Computed values

Q: What does rVV10 give for C5H3ClN2O2 in P1 (under 4 GPa pressure)?
A: The CBM effective mass is 1.66 m_0.

Task: estimate the mBJ result for LaY2Al3O9 in Cm (remark: doubtful).
Answer: CBM effective mass 6.19 m_0

Q: What does rVV10 give for C5FeS5 in C2/c?
A: The CBM effective mass is 2.83 m_0.

Q: What does BEEF-vdW give for Ba2LaTaO6 in R-3 (-0.75% [1-100] uniaxial strain) (remark: doubtful)?
A: The CBM effective mass is 0.87 m_0.

Task: estimate the r2SCAN result for KYbO2 in R-3m (on the lattice of RbYbO2).
Answer: CBM effective mass 0.44 m_0

Q: What does r2SCAN give for orthorhombic zinc silicon nitride (applied [001]–[100] shear of +1.5%)?
A: The CBM effective mass is 0.34 m_0.

Q: What does AM05 give for Cd3HgS4 in Amm2?
A: The CBM effective mass is 0.10 m_0.

Q: What does r2SCAN give for AlGaP2Te4Se4 in P1 (-0.5% uniaxial strain along [100])?
A: The CBM effective mass is 0.61 m_0.